{"compound": "Hf2TiPt3Zn3", "space_group": "Cmcm", "system": "gap: HSE06", "method": "PBEsol, with independent particles", "thickness for an optical density of 3 at 193 nm [nm]": 45, "film's refractive index n at 193 nm": 1.75, "film's extinction coefficient k at 193 nm": 2.36}
{"compound": "InTi2O5", "space_group": "C2/m", "system": "gap: HSE06", "method": "r2SCAN with the gap of HSE06, with independent particles", "thickness for an optical density of 3 at 193 nm [nm]": 75, "film's refractive index n at 193 nm": 1.92, "film's extinction coefficient k at 193 nm": 1.41}
{"compound": "Zr5Ta2Nb5O5N15", "space_group": "Cm", "system": "gap: HSE06", "method": "r2SCAN with the gap of HSE06, with independent particles", "thickness for an optical density of 3 at 193 nm [nm]": 68, "film's refractive index n at 193 nm": 2.18, "film's extinction coefficient k at 193 nm": 1.55}
{"compound": "La3RuN5", "space_group": "P4/ncc", "system": "gap: HSE06", "method": "r2SCAN+rVV10, with independent particles", "thickness for an optical density of 3 at 193 nm [nm]": 63, "film's refractive index n at 193 nm": 2.10, "film's extinction coefficient k at 193 nm": 1.67}
{"compound": "W2MoB3", "space_group": "Cmcm", "system": "gap: HSE06", "method": "r2SCAN+D4, with independent particles", "thickness for an optical density of 3 at 193 nm [nm]": 38, "film's refractive index n at 193 nm": 2.16, "film's extinction coefficient k at 193 nm": 2.71}
{"compound": "Mn2GeSi", "space_group": "P21", "system": "gap: HSE06", "method": "r2SCAN, with independent particles", "thickness for an optical density of 3 at 193 nm [nm]": 36, "film's refractive index n at 193 nm": 2.43, "film's extinction coefficient k at 193 nm": 2.80}
{"compound": "BaLaIr2Si6", "space_group": "P4mm", "system": "gap: HSE06", "method": "r2SCAN, with independent particles", "thickness for an optical density of 3 at 193 nm [nm]": 48, "film's refractive index n at 193 nm": 1.74, "film's extinction coefficient k at 193 nm": 2.24}
{"compound": "CsFeF6", "space_group": "R-3", "system": "gap: HSE06", "method": "r2SCAN+U with the gap of HSE06, with independent particles", "thickness for an optical density of 3 at 193 nm [nm]": 90, "film's refractive index n at 193 nm": 2.17, "film's extinction coefficient k at 193 nm": 1.16}
{"compound": "YPtCu", "space_group": "Pnma", "system": "gap: HSE06", "method": "r2SCAN, with independent particles", "thickness for an optical density of 3 at 193 nm [nm]": 62, "film's refractive index n at 193 nm": 1.16, "film's extinction coefficient k at 193 nm": 1.79}
{"compound": "AgPdO2", "space_group": "Pmmm", "system": "gap: HSE06", "method": "r2SCAN, with independent particles", "thickness for an optical density of 3 at 193 nm [nm]": 67, "film's refractive index n at 193 nm": 1.90, "film's extinction coefficient k at 193 nm": 1.59}
{"compound": "BaIr4Si4", "space_group": "I4/m", "system": "gap: HSE06", "method": "r2SCAN, with independent particles", "thickness for an optical density of 3 at 193 nm [nm]": 60, "film's refractive index n at 193 nm": 1.97, "film's extinction coefficient k at 193 nm": 1.76}